{"compound": "gaseous OsO4⁺", "system": "doublet, cation of: osmium tetroxide", "method": "ωB97X-D3(BJ)", "shortest center-to-ligand Os-O distance [Å]": 1.659, "longest Os–O distance from the central atom to a ligand [Å]": 1.805, "θ_min(O–Os–O) [degrees]": 101, "largest O–Os–O bond angle [degrees]": 111}